With LAK, we obtain for GaGeSr (space group P6_3/mmc, hexagonal) (r2SCAN structure) a (ρ₀λ)_a, constant mean free path of 38.0 ×10⁻¹⁶ Ω m², a c-axis ρ₀λ figure of merit in the constant-mean-free-path approximation of 21.0 ×10⁻¹⁶ Ω m² and a resistivity-mean free path product ρλ in the constant-λ approximation (from the orientationally averaged conductivity) of 30.0 ×10⁻¹⁶ Ω m².
Calculations on BaGa2Pt2 (space group P2_1/c, monoclinic) (r2SCAN structure, axes b < c < a) with r²SCAN yield a resistivity-mean free path product ρλ in the constant-λ approximation (from the orientationally averaged conductivity) of 30.8 ×10⁻¹⁶ Ω m².
Calculations on LaRhSn (space group P-62m) (r2SCAN structure) with HSE06 yield a (ρ₀λ)_a, constant mean free path of 21.6 ×10⁻¹⁶ Ω m², a c-axis ρ₀λ figure of merit in the constant-mean-free-path approximation of 17.7 ×10⁻¹⁶ Ω m² and a resistivity-mean free path product ρλ in the constant-λ approximation (from the orientationally averaged conductivity) of 20.1 ×10⁻¹⁶ Ω m².
With PBEsol, we obtain for AgBi6S9 (space group C2/m, monoclinic) (r2SCAN structure, axes b < a < c) (remark: without dispersion, so weakly bound layers or chains may lie too far apart) a resistivity-mean free path product ρλ in the constant-λ approximation (from the orientationally averaged conductivity) of 64.5 ×10⁻¹⁶ Ω m².
With PBEsol, we obtain for CaIn4Pd (space group Cmcm, orthorhombic) (r2SCAN structure, axes a < c < b) a (ρ₀λ)_a, constant mean free path of 13.1 ×10⁻¹⁶ Ω m², a resistivity–mean free path product for transport along b, constant-λ approximation of 19.8 ×10⁻¹⁶ Ω m², a c-axis ρ₀λ figure of merit in the constant-mean-free-path approximation of 16.6 ×10⁻¹⁶ Ω m² and a resistivity-mean free path product ρλ in the constant-λ approximation (from the orientationally averaged conductivity) of 16.0 ×10⁻¹⁶ Ω m².
With PBEsol, we obtain for Li2PtH2 (space group Immm) (r2SCAN structure, axes a < b < c) a (ρ₀λ)_a, constant mean free path of 16.2 ×10⁻¹⁶ Ω m², a resistivity–mean free path product for transport along b, constant-λ approximation of 22.1 ×10⁻¹⁶ Ω m², a c-axis ρ₀λ figure of merit in the constant-mean-free-path approximation of 359 ×10⁻¹⁶ Ω m² and a resistivity-mean free path product ρλ in the constant-λ approximation (from the orientationally averaged conductivity) of 27.4 ×10⁻¹⁶ Ω m².
With LAK, we obtain for Li2AuIn (space group F-43m) (r2SCAN structure) a ρ₀ × λ, isotropic constant electron mean free path of 9.79 ×10⁻¹⁶ Ω m².
With r²SCAN, we obtain for CuSiZr (space group Pnma, orthorhombic) (r2SCAN structure, axes b < a < c) a (ρ₀λ)_a, constant mean free path of 13.9 ×10⁻¹⁶ Ω m², a resistivity–mean free path product for transport along b, constant-λ approximation of 24.0 ×10⁻¹⁶ Ω m², a c-axis ρ₀λ figure of merit in the constant-mean-free-path approximation of 24.5 ×10⁻¹⁶ Ω m² and a resistivity-mean free path product ρλ in the constant-λ approximation (from the orientationally averaged conductivity) of 19.4 ×10⁻¹⁶ Ω m².
Calculations on Heusler AlCu2Zr (space group Fm-3m, cubic) with TASK (remark: not checked against measurements) yield a ρ₀ × λ, isotropic constant electron mean free path of 12.3 ×10⁻¹⁶ Ω m².
With PBEsol, we obtain for CaPtSi (space group P213) (r2SCAN structure) a ρ₀ × λ, isotropic constant electron mean free path of 37.0 ×10⁻¹⁶ Ω m².
Calculations on Rh2Sb (space group Pnma) (r2SCAN structure, axes b < a < c) with HSE06 yield a (ρ₀λ)_a, constant mean free path of 30.1 ×10⁻¹⁶ Ω m², a resistivity–mean free path product for transport along b, constant-λ approximation of 23.7 ×10⁻¹⁶ Ω m², a c-axis ρ₀λ figure of merit in the constant-mean-free-path approximation of 20.1 ×10⁻¹⁶ Ω m² and a resistivity-mean free path product ρλ in the constant-λ approximation (from the orientationally averaged conductivity) of 24.0 ×10⁻¹⁶ Ω m².
With r2SCAN with spin–orbit coupling, we obtain for AlBaFGe (space group P4/nmm, tetragonal) (r2SCAN structure) a (ρ₀λ)_a, constant mean free path of 72.0 ×10⁻¹⁶ Ω m², a c-axis ρ₀λ figure of merit in the constant-mean-free-path approximation of 30900 ×10⁻¹⁶ Ω m² and a resistivity-mean free path product ρλ in the constant-λ approximation (from the orientationally averaged conductivity) of 108 ×10⁻¹⁶ Ω m².
Calculations on GaLuNi (space group Pnma, orthorhombic) (r2SCAN structure, axes b < a < c) with r²SCAN yield a (ρ₀λ)_a, constant mean free path of 13.0 ×10⁻¹⁶ Ω m², a resistivity–mean free path product for transport along b, constant-λ approximation of 11.3 ×10⁻¹⁶ Ω m², a c-axis ρ₀λ figure of merit in the constant-mean-free-path approximation of 24.5 ×10⁻¹⁶ Ω m² and a resistivity-mean free path product ρλ in the constant-λ approximation (from the orientationally averaged conductivity) of 14.5 ×10⁻¹⁶ Ω m².
Calculations on Nb5OPt3 (space group P6_3/mcm, hexagonal) (r2SCAN structure) with r²SCAN yield a (ρ₀λ)_a, constant mean free path of 26.7 ×10⁻¹⁶ Ω m², a c-axis ρ₀λ figure of merit in the constant-mean-free-path approximation of 11.7 ×10⁻¹⁶ Ω m² and a resistivity-mean free path product ρλ in the constant-λ approximation (from the orientationally averaged conductivity) of 18.7 ×10⁻¹⁶ Ω m².
Calculations on CuP2Y (space group P4/nmm, tetragonal) (r2SCAN structure) with r²SCAN yield a (ρ₀λ)_a, constant mean free path of 13.2 ×10⁻¹⁶ Ω m², a c-axis ρ₀λ figure of merit in the constant-mean-free-path approximation of 305 ×10⁻¹⁶ Ω m² and a resistivity-mean free path product ρλ in the constant-λ approximation (from the orientationally averaged conductivity) of 19.4 ×10⁻¹⁶ Ω m².
Calculations on LuIr3B2 (space group P6/mmm) (r2SCAN structure) with r2SCAN with spin–orbit coupling yield a (ρ₀λ)_a, constant mean free path of 26.9 ×10⁻¹⁶ Ω m², a c-axis ρ₀λ figure of merit in the constant-mean-free-path approximation of 9.36 ×10⁻¹⁶ Ω m² and a resistivity-mean free path product ρλ in the constant-λ approximation (from the orientationally averaged conductivity) of 16.6 ×10⁻¹⁶ Ω m².
With r²SCAN, we obtain for V3PN (space group Cmcm) (r2SCAN structure, axes a < c < b) a (ρ₀λ)_a, constant mean free path of 9.87 ×10⁻¹⁶ Ω m², a resistivity–mean free path product for transport along b, constant-λ approximation of 17.4 ×10⁻¹⁶ Ω m², a c-axis ρ₀λ figure of merit in the constant-mean-free-path approximation of 9.84 ×10⁻¹⁶ Ω m² and a resistivity-mean free path product ρλ in the constant-λ approximation (from the orientationally averaged conductivity) of 11.5 ×10⁻¹⁶ Ω m².
With PBEsol, we obtain for CaAuCd (space group Pnma) (r2SCAN structure, axes b < a < c) a (ρ₀λ)_a, constant mean free path of 18.7 ×10⁻¹⁶ Ω m², a resistivity–mean free path product for transport along b, constant-λ approximation of 14.2 ×10⁻¹⁶ Ω m², a c-axis ρ₀λ figure of merit in the constant-mean-free-path approximation of 17.9 ×10⁻¹⁶ Ω m² and a resistivity-mean free path product ρλ in the constant-λ approximation (from the orientationally averaged conductivity) of 16.7 ×10⁻¹⁶ Ω m².
With PBEsol, we obtain for CsTe2O6 (space group Fd-3m) (r2SCAN structure) a ρ₀ × λ, isotropic constant electron mean free path of 144 ×10⁻¹⁶ Ω m².
With LAK, we obtain for YRh4B4 (space group P42/nmc) (r2SCAN structure) a (ρ₀λ)_a, constant mean free path of 12.8 ×10⁻¹⁶ Ω m², a c-axis ρ₀λ figure of merit in the constant-mean-free-path approximation of 15.8 ×10⁻¹⁶ Ω m² and a resistivity-mean free path product ρλ in the constant-λ approximation (from the orientationally averaged conductivity) of 13.6 ×10⁻¹⁶ Ω m².
Calculations on AlCu3 (space group Pmmn, orthorhombic) (r2SCAN structure, axes a < c < b) with PBEsol yield a (ρ₀λ)_a, constant mean free path of 6.80 ×10⁻¹⁶ Ω m², a resistivity–mean free path product for transport along b, constant-λ approximation of 8.39 ×10⁻¹⁶ Ω m², a c-axis ρ₀λ figure of merit in the constant-mean-free-path approximation of 7.78 ×10⁻¹⁶ Ω m² and a resistivity-mean free path product ρλ in the constant-λ approximation (from the orientationally averaged conductivity) of 7.60 ×10⁻¹⁶ Ω m².
Calculations on LaRhZn (space group Pnma, orthorhombic) (r2SCAN structure, axes b < a < c) with HSE06 yield a (ρ₀λ)_a, constant mean free path of 28.5 ×10⁻¹⁶ Ω m², a resistivity–mean free path product for transport along b, constant-λ approximation of 16.2 ×10⁻¹⁶ Ω m², a c-axis ρ₀λ figure of merit in the constant-mean-free-path approximation of 35.5 ×10⁻¹⁶ Ω m² and a resistivity-mean free path product ρλ in the constant-λ approximation (from the orientationally averaged conductivity) of 24.0 ×10⁻¹⁶ Ω m².
With PBEsol, we obtain for Cu4KSb2 (space group R-3m, rhombohedral) (r2SCAN structure) a (ρ₀λ)_a, constant mean free path of 14.8 ×10⁻¹⁶ Ω m², a c-axis ρ₀λ figure of merit in the constant-mean-free-path approximation of 1650 ×10⁻¹⁶ Ω m² and a resistivity-mean free path product ρλ in the constant-λ approximation (from the orientationally averaged conductivity) of 22.1 ×10⁻¹⁶ Ω m².
With HSE06, we obtain for InZr3 (space group Pm-3m, cubic) (r2SCAN structure) a ρ₀ × λ, isotropic constant electron mean free path of 14.9 ×10⁻¹⁶ Ω m².
Calculations on Te2Y (space group P4/nmm, tetragonal) (r2SCAN structure) with r2SCAN with spin–orbit coupling (remark: without dispersion, so weakly bound layers or chains may lie too far apart) yield a (ρ₀λ)_a, constant mean free path of 19.4 ×10⁻¹⁶ Ω m², a c-axis ρ₀λ figure of merit in the constant-mean-free-path approximation of 7350 ×10⁻¹⁶ Ω m² and a resistivity-mean free path product ρλ in the constant-λ approximation (from the orientationally averaged conductivity) of 29.0 ×10⁻¹⁶ Ω m².
With PBEsol, we obtain for La2CCl (space group R-3m) (r2SCAN structure) a (ρ₀λ)_a, constant mean free path of 15.9 ×10⁻¹⁶ Ω m², a c-axis ρ₀λ figure of merit in the constant-mean-free-path approximation of 73.2 ×10⁻¹⁶ Ω m² and a resistivity-mean free path product ρλ in the constant-λ approximation (from the orientationally averaged conductivity) of 21.6 ×10⁻¹⁶ Ω m².
Calculations on BaRu4Sb12 (space group Im-3) (r2SCAN structure) with r2SCAN with spin–orbit coupling yield a ρ₀ × λ, isotropic constant electron mean free path of 63.0 ×10⁻¹⁶ Ω m².
With LAK, we obtain for ψ-Au3In2 (r2SCAN structure) (remark: the lattice has imaginary phonons at 295 K in one or more functionals) a (ρ₀λ)_a, constant mean free path of 12.3 ×10⁻¹⁶ Ω m², a c-axis ρ₀λ figure of merit in the constant-mean-free-path approximation of 17.4 ×10⁻¹⁶ Ω m² and a resistivity-mean free path product ρλ in the constant-λ approximation (from the orientationally averaged conductivity) of 13.7 ×10⁻¹⁶ Ω m².
Calculations on Al12Re (space group Im-3, cubic) (r2SCAN structure) with LAK yield a ρ₀ × λ, isotropic constant electron mean free path of 23.8 ×10⁻¹⁶ Ω m².
Calculations on Ru2NbAl (space group Fm-3m) (r2SCAN structure) with r2SCAN with spin–orbit coupling (remark: its Fermi surface is small, so slight doping could change this greatly; it has a gap, or nearly one, in some functional, so may be no metal) yield a ρ₀ × λ, isotropic constant electron mean free path of 224 ×10⁻¹⁶ Ω m².
Calculations on CoHfP (space group Pnma, orthorhombic) (r2SCAN structure, axes b < a < c) with LAK (remark: its Fermi surface is small, so slight doping could change this greatly) yield a (ρ₀λ)_a, constant mean free path of 217 ×10⁻¹⁶ Ω m², a resistivity–mean free path product for transport along b, constant-λ approximation of 108 ×10⁻¹⁶ Ω m², a c-axis ρ₀λ figure of merit in the constant-mean-free-path approximation of 172 ×10⁻¹⁶ Ω m² and a resistivity-mean free path product ρλ in the constant-λ approximation (from the orientationally averaged conductivity) of 153 ×10⁻¹⁶ Ω m².
With PBEsol, we obtain for Ir3Sn7 (space group Im-3m, cubic) (r2SCAN structure) a ρ₀ × λ, isotropic constant electron mean free path of 87.2 ×10⁻¹⁶ Ω m².